PET-MAD-S 1.6 (machine-learned potential) gives AuAlN<sub>2</sub> (space group R3m, No. 160) a wavenumber of the lowest-lying optical phonon at the Brillouin zone centre (negative if imaginary) of 108.4 cm^-1.

r²SCAN predicts that CuAu-ordered copper indium selenide (biaxially strained by +2% in the (001) plane, cell otherwise fixed) has a wavenumber of the lowest-lying optical phonon at the Brillouin zone centre (negative if imaginary) of 47.79 cm^-1.

GGA-PBEsol predicts that fluorite-type Al2Cu (space group Fm-3m) has a wavenumber of the lowest-lying optical phonon at the Brillouin zone centre (negative if imaginary) of 264.2 cm^-1.

GGA-PBEsol gives CoRh (space group Cmcm, No. 63) (remark: not the ground state) a wavenumber of the lowest-lying optical phonon at the Brillouin zone centre (negative if imaginary) of 138.8 cm^-1.

SevenNet-l3i5+D3(BJ) (machine-learned potential) predicts that Pb<sub>2</sub>AlTaO<sub>6</sub> (space group P4/mmm, No. 123) has a wavenumber of the lowest-lying optical phonon at the Brillouin zone centre (negative if imaginary) of 45.25 cm^-1.

r²SCAN predicts that Ga<sub>3</sub>PSb<sub>2</sub> (space group Imm2, No. 44) ((010)-plane biaxial strain: -1.2%) has a wavenumber of the lowest-lying optical phonon at the Brillouin zone centre (negative if imaginary) of 73.93 cm^-1.

GGA-PBEsol predicts that ordered In<sub>0.75</sub>Sc<sub>0.25</sub>N (space group P3m1, No. 156) has a wavenumber of the lowest-lying optical phonon at the Brillouin zone centre (negative if imaginary) of 65.14 cm^-1.

GGA-PBEsol gives AlLi (space group P-6m2, No. 187) (at the lattice parameters of AlZn) a wavenumber of the lowest-lying optical phonon at the Brillouin zone centre (negative if imaginary) of 213.4 cm^-1.

PBE+D3(BJ) gives 2H-tungsten(IV) selenide ((0001)-plane biaxial strain: -0.8%) a wavenumber of the lowest-lying optical phonon at the Brillouin zone centre (negative if imaginary) of 27.44 cm^-1, a ⟨ε<sub>∞</sub>⟩ of 13.07 and an isotropically averaged refractive index n(λ → ∞) of 3.615. When unstrained WSe2 (P63/mmc) is measured, the refractive index is 4.5 (at 589 nm, only one index listed).

SevenNet-0 (machine-learned potential) gives YAl<sub>2</sub>Si<sub>2</sub> (space group P-3m1, No. 164) (under 2 GPa pressure) a wavenumber of the lowest-lying optical phonon at the Brillouin zone centre (negative if imaginary) of 119.9 cm^-1.

PET-MAD-S 1.6 (machine-learned potential) predicts that NaCl-type hafnium monocarbide ([001], [110] shear strain component = +1.12%) has a wavenumber of the lowest-lying optical phonon at the Brillouin zone centre (negative if imaginary) of 409.4 cm^-1.

GGA-PBE predicts that Zr2HfS6 (space group P-3m1) has a wavenumber of the lowest-lying optical phonon at the Brillouin zone centre (negative if imaginary) of 50.42 cm^-1.

GGA-PBEsol gives Ba<sub>2</sub>SnTiO<sub>6</sub> (space group P4/mmm, No. 123) a wavenumber of the lowest-lying optical phonon at the Brillouin zone centre (negative if imaginary) of -249.9 cm^-1 and a ⟨ε<sub>∞</sub>⟩ of 5.515.

WC gives K2Te (space group Fm-3m) a wavenumber of the lowest-lying optical phonon at the Brillouin zone centre (negative if imaginary) of 103.8 cm^-1.

SevenNet-0 (machine-learned potential) predicts that TaMo3C4 (space group Pm-3m) has a wavenumber of the lowest-lying optical phonon at the Brillouin zone centre (negative if imaginary) of -133.1 cm^-1.

PET-MAD-S 1.6 (machine-learned potential) gives TaHf<sub>3</sub>Si<sub>3</sub>Ge (space group Pm, No. 6) a wavenumber of the lowest-lying optical phonon at the Brillouin zone centre (negative if imaginary) of 98.44 cm^-1.

r²SCAN gives cubic lutetium dihydride (biaxially strained by -3% in the (001) plane, cell otherwise fixed) (remark: doubtful) a wavenumber of the lowest-lying optical phonon at the Brillouin zone centre (negative if imaginary) of 1064 cm^-1.

MEAM (force field) gives dhcp aluminium (under 1.5 GPa pressure) a wavenumber of the lowest-lying optical phonon at the Brillouin zone centre (negative if imaginary) of 95.68 cm^-1.

GGA-PBEsol gives NaZnO4 (space group P2/m) a wavenumber of the lowest-lying optical phonon at the Brillouin zone centre (negative if imaginary) of 97.00 cm^-1.

SevenNet-0+D3(BJ) (machine-learned potential) gives zinc-blende InP (space group F-43m) (-1.5% uniaxial strain along [110], other dimensions held) a wavenumber of the lowest-lying optical phonon at the Brillouin zone centre (negative if imaginary) of 280.1 cm^-1.

PET-OMAD-S (machine-learned potential) gives NaYAsBr (space group R3m, No. 160) a wavenumber of the lowest-lying optical phonon at the Brillouin zone centre (negative if imaginary) of 73.80 cm^-1.

BLYP+D3 predicts that ZnSnSb2 (space group I-42d) (+0.8% uniaxial strain along [001]) (remark: doubtful: the differences between the cells may be largely numerical noise or rounding) has a wavenumber of the lowest-lying optical phonon at the Brillouin zone centre (negative if imaginary) of 47.40 cm^-1.

GGA-PBEsol gives ordered InP<sub>0.5</sub>As<sub>0.25</sub>Sb<sub>0.25</sub> (space group R3m, No. 160) a wavenumber of the lowest-lying optical phonon at the Brillouin zone centre (negative if imaginary) of 28.44 cm^-1.

revPBE gives indium(III) antimonide (InSb) (space group Pa-3, No. 205) a wavenumber of the lowest-lying optical phonon at the Brillouin zone centre (negative if imaginary) of 35.16 cm^-1.

PET-OMAD-S (machine-learned potential) predicts that a nanosheet of titanium(IV) sulfide (TiS<sub>2</sub>) (at the lattice parameters of ZrS<sub>2</sub>) has a wavenumber of the lowest-lying optical phonon at the Brillouin zone centre (negative if imaginary) of -41.81 cm^-1.

CHGNet 0.3.0 (machine-learned potential) predicts that a sheet of CdI2 has a wavenumber of the lowest-lying optical phonon at the Brillouin zone centre (negative if imaginary) of 38.41 cm^-1.

GGA-PBEsol predicts that barium calcium tungsten oxide (Ba<sub>2</sub>CaWO<sub>6</sub>) (space group I4/m, No. 87) ((110)-plane biaxial strain: -1.2%) has a wavenumber of the lowest-lying optical phonon at the Brillouin zone centre (negative if imaginary) of -32.08 cm^-1, a ⟨ε<sub>∞</sub>⟩ of 4.606 and an isotropically averaged refractive index n(λ → ∞) of 2.146.

GGA-PBEsol gives Zn4ZrN2As2 (space group P4/mmm) a wavenumber of the lowest-lying optical phonon at the Brillouin zone centre (negative if imaginary) of -43.24 cm^-1.

GGA-PBEsol predicts that Mg<sub>6</sub>WSO<sub>12</sub> (space group R-3, No. 148) has a wavenumber of the lowest-lying optical phonon at the Brillouin zone centre (negative if imaginary) of 149.1 cm^-1.

rigid-ion Morse (force field) gives tetragonal zirconium oxide (uniaxial strain ∥ [001]: +3%, transverse dimensions constant) (remark: doubtful: this method may have relaxed the cell to another structure than the given one) a wavenumber of the lowest-lying optical phonon at the Brillouin zone centre (negative if imaginary) of 394.5 cm^-1.

MACE-MPA-0+D3(BJ) (machine-learned potential) gives wurtzite magnesium telluride (biaxially strained by +1.5% in the (0001) plane, cell otherwise fixed) a wavenumber of the lowest-lying optical phonon at the Brillouin zone centre (negative if imaginary) of 34.46 cm^-1.

SevenNet-0+D3(BJ) (machine-learned potential) predicts that ordered ScSbSe<sub>1.5</sub>Te<sub>1.5</sub> (space group Cm, No. 8) has a wavenumber of the lowest-lying optical phonon at the Brillouin zone centre (negative if imaginary) of 42.39 cm^-1.